Calculated properties

With r²SCAN molecular dynamics, we obtain for the recoil ejection of TiCl from the surface of chlorinated rutile TiO2(110), with 2.6 terminal Cl and 2.6 bridging Cl per nm² (kick along the outward normal to the group TiCl as a whole, which has 5 Ti-O bonds to the surface and whose Ti lies 2.21 Å below the highest atom, 1.15 nm² cell at 0 K, one trajectory after a recoil of 23.34 eV) a net spin moment inside the atomic spheres of the TiCl at 7.38 fs of 0.00 Bohr magnetons, a net spin moment inside the atomic spheres of the TiCl at 14.93 fs of 0.00 Bohr magnetons, a net spin moment inside the atomic spheres of the TiCl at 22.81 fs of 0.00 Bohr magnetons, a net spin moment inside the atomic spheres of the TiCl at 31.3 fs of 1.04 Bohr magnetons, a net spin moment inside the atomic spheres of the TiCl at 42.47 fs of 1.21 Bohr magnetons and a net spin moment inside the atomic spheres of the TiCl at 56.11 fs of 1.52 Bohr magnetons.